Formula  Space group  Case  Functional  Electron affinity [eV]
K2NiF4-type Sr2TiO4  -  (100) surface, 5.8 Å thick film  r2SCAN meta-GGA  1.69
Ag5F3Br2  C2/m  (100) surface, 5.1 Å thick film  HSE06 hybrid DFT  4.49
CdZn3S3Te  Cm  (010) surface, 7.9 Å thick film  r2SCAN meta-GGA  3.47
CsAgBr2  -  (100) film, thickness ≈ 10 Å, Cu substituted for the outermost Ag  vdW-DF3-opt1  3.11
GaNbO4  Pnc2  (010) surface, 9.3 Å thick film  HSE06 hybrid DFT  5.03
ZrSnS4  C2/m  sheet, 1L  HISS  5.13
Sn3S2Se4  C2/m  sheet, 1L  r2SCAN+D3(BJ)  5.18
Y2Sc2AlN5  C2/m  (110) surface, 12.1 Å thick film  TASK  0.66
SrV3O8  C2/m  (110) surface, 4.7 Å film  DFT (PBEsol)  5.48
MgCdZn2O4  I-4m2  (100) surface, 6.6 Å thick film  r2SCAN meta-GGA  3.55
alpha-ThCl4  -  (100) surface, 9.7 Å thick film  HSE06 hybrid DFT  3.58
TlHfSe2Cl  P21/m  (100) surface, 8.2 Å thick film  DFT (PBEsol)  4.05